r2SCAN meta-GGA predicts that a Zn atom (bonded to 5 O; to 4 O without the defect; 3.91 Å from the defect) at interstitial H (charge -1; as H on metal; nearest metals Ga at 1.5 Å, Ga at 2.6 Å, Zn at 2.9 Å, Zn at 3.0 Å and Ga at 3.1 Å) in Ga-Zn-O in the amorphous phase (Ga:Zn at. ratio 1:2) (remark: such values missed their lab check; a learned potential made the glass; usually not the lowest form at this charge; includes a lasting rearrangement of the glass) has a ⁶⁷Zn quadrupolar coupling constant C_Q of 11.8 MHz and a ηQ of 0.19.
harmonic transition-state theory on r²SCAN+rVV10//rev-vdW-DF2 gives the reaction Ni(CH2CHCH2)(Cp)* → Ni(CH2CHCH)(Cp)* + H* on Ni/Si-terminated NiSi(111) precovered with 2.6 H per nm² (periodic surface cell of 1.16 square nanometres) (remark: the same calculation in rev-vdW-DF2 missed its lab check on clean surfaces' barriers; the surface itself rearranges; the layer rearranges into a higher form than its reference, and a lower one may exist; may be too fast, as any rise to the separated fragments isn't counted) a log10 of the reactive sticking probability at 300 °C, assuming no blocking by the layer of -2.2.
DFT (PBEsol) gives the InP(110)-supported Au_6 cluster (bare support) (not reacted with the substrate) (remark: the same calculation in r2SCAN+rVV10 missed its lab check; rests on an intact structure that is metastable against reacting with the surface; the flat form isn't level) an energy of the heaped or upright form relative to the flat-lying form of 0.45 eV.
HSE06 hybrid DFT predicts that Ga on Hf's site near the interface of amorphous HfO2 on amorphous In3GaZn2O8 (5.8 Å into the amorphous HfO2 from interface 1, at a site bonded to 6 O) (remark: one site in one model) has a net spin polarization N↑ − N↓ in charge state 0 of 1 μ_B, a closest-neighbor bond length of the Ga atom, to O, charge state 0 of 1.917 angstrom, a q_IAO(Ga), charge state 0 of 1.04 e and a max. Hirshfeld spin per atom (O, q = 0) of 0.61 μ_B.